{"formula": "hexagonal Nb2SiC (10-12)", "sg": "No. 194", "xc": "r2SCAN", "γ_surf [J m⁻²]": 2.4}
{"formula": "cubic BaSrBiInO6", "sg": "No. 216", "xc": "B3LYP", "calculated band gap [eV]": 1.2}
{"formula": "cubic Ni2NbSn", "sg": "No. 225", "xc": "LDA", "formation energy [eV atom⁻¹]": -0.2}
{"formula": "rhombohedral Ba2SrTeO6", "sg": "No. 148", "xc": "r2SCAN", "cell volume per atom [Å³/atom]": 16}
{"formula": "Mg3BeSe4", "sg": "I-42m", "xc": "r²SCAN+rVV10", "volumetric mass density [g cm⁻³]": 3.51, "ΔE vs. competing phases [meV per atom]": 51, "cohesion energy [eV atom⁻¹]": 3.81}
{"formula": "orthorhombic Pt2MnSi (130)", "sg": "No. 63", "xc": "r2SCAN", "γ_surf [J m⁻²]": 1.4}
{"formula": "triclinic ordered Cu2Sn0.75Ge0.25S3", "sg": "No. 1", "xc": "B3LYP", "cell volume per atom [Å³/atom]": 21}
{"formula": "tetragonal Al2MoO6 (110)", "sg": "No. 136", "xc": "r²SCAN+rVV10", "γ_surf [J m⁻²]": 1.0}
{"formula": "tetragonal Th2Tl (211)", "sg": "No. 140", "xc": "r2SCAN", "E_vac − EF [eV]": 3.5}
{"formula": "calcite-type AlBO3 (10-14)", "xc": "r2SCAN", "γ_surf [J m⁻²]": 1.1}
{"formula": "Sr2P2Se6", "sg": "P21/c", "xc": "HSE06 with spin-orbit coupling where it matters, at 300 K", "hole density-of-states effective mass (HSE06) [m_e]": 2.19}
{"formula": "rhombohedral ordered In0.5Al0.5O (0001)", "sg": "No. 166", "xc": "r2SCAN", "E_vac − EF [eV]": 3.9}
{"formula": "monoclinic HfMo7S16", "sg": "No. 8", "xc": "r²SCAN+D4", "cell volume per atom [Å³/atom]": 18}
{"formula": "rhombohedral Cd2SnO4 (0001)", "sg": "No. 148", "xc": "r2SCAN", "ionization potential [eV]": 5.8}
{"formula": "tetragonal MgBeS2", "sg": "No. 122", "xc": "a search for surface states (r²SCAN)", "remark": "may differ on a face or cut of like energy", "calculated extent of unoccupied surface states into the band gap [eV]": 0.00, "calculated in-gap extent of occupied surface states above the bulk VBM [eV]": 0.01, "calculated energy range of the band gap covered by surface states [eV]": 0.01}
{"formula": "AgCuCdSiSe4", "sg": "I-4", "case": "elements: metals", "xc": "r²SCAN+rVV10", "formation energy E_f of the most favorable swap defect between two different elements [eV]": 0.12}
{"formula": "ZrTe", "sg": "P-6m2", "case": "(11-20) surface", "xc": "r2SCAN", "E_vac − EF [eV]": 3.6}
{"formula": "triclinic GdNb2O6", "sg": "No. 2", "xc": "r²SCAN+rVV10", "formation energy [eV atom⁻¹]": -3.2}
{"formula": "tetragonal CeIn2Bi (111)", "sg": "No. 123", "xc": "r2SCAN", "ΔE_ads of undissociated H2O at the r²SCAN level [eV]": -0.87}
{"formula": "RbHg(NO3)Br2", "sg": "P63/mmc", "xc": "HSE06", "calculated min. direct gap [eV]": 4.46}
{"formula": "monoclinic ZnNiSi2O6", "sg": "No. 15", "xc": "r²SCAN+U", "cell volume per atom [Å³/atom]": 11}
{"formula": "hexagonal SrNi3B", "sg": "No. 191", "xc": "r2SCAN", "volumetric mass density [g cm⁻³]": 5.73, "ΔE vs. competing phases [meV per atom]": 176, "cohesion energy [eV atom⁻¹]": 4.45, "DOS at the Fermi level [per eV per atom]": 0.41}
{"formula": "AgCuInGaTe4", "sg": "I-4", "xc": "HSE06 with spin-orbit coupling where it matters, at 300 K", "hole density-of-states effective mass (HSE06) [m_e]": 0.43}
{"formula": "monoclinic Ta11WSi24 (130)", "sg": "No. 5", "xc": "r2SCAN", "γ_surf [J m⁻²]": 2.3}
{"formula": "Bi2O2(TeO3)", "sg": "Aem2", "xc": "r²SCAN+rVV10", "energy of the self-trapped hole level above the valence band maximum [eV]": 0.93, "EST(h⁺) [eV]": 0.296}
{"formula": "orthorhombic Lu2ZrO5", "sg": "No. 63", "xc": "a fit to the RPA's screening (on r²SCAN's bands)", "inverse screening radius [Å⁻¹]": 1.38}
{"formula": "BaTbAgTe3", "sg": "Cmcm", "case": "(130) surface, slab: large", "xc": "r2SCAN", "H2O adsorption energy with the functional used in this calculation [eV]": -0.91}
{"formula": "monoclinic VS5", "sg": "No. 15", "xc": "r²SCAN+rVV10", "largest atomic magnetic moment [Bohr magnetons]": 1.04, "μ_0M_s [T]": 0.00, "abs(P(EF)) [%]": 0.00, "energy by which FM order is favored over the best competing order [meV per magnetic atom]": -13}
{"formula": "cubic Hf2TaN4 (110)", "sg": "No. 227", "xc": "r2SCAN", "E_vac − EF [eV]": 3.9}
{"formula": "hexagonal BiNi2Te2 (0001)", "sg": "No. 194", "xc": "RPBE", "RPBE adsorption energy of COOH [eV]": 0.66, "RPBE adsorption energy of HCOO [eV]": 0.59, "E_ads(COOH) − E_ads(HCOO) (RPBE) [eV]": 0.074}
{"formula": "orthorhombic Sc3Sb2Te", "sg": "No. 71", "case": "Ga interstitial", "xc": "r²SCAN+rVV10", "binding energy of a single interstitial Ga atom [eV]": -2.75, "V(host + one Ga atom) − V(host) [Å³]": 22.3, "M_tot(host cell + one Ga atom) − M_tot(host cell) [Bohr magnetons]": 0.00}
{"formula": "triclinic Tl8Sn8SbP7S32", "sg": "No. 1", "xc": "an optimally tuned hybrid (PBE-based)", "tuned amount of Fock exchange in the short range [%]": 23.3, "position variance ⟨r²⟩ − ⟨r⟩² of the tuning Wannier function [Å²]": 2.33}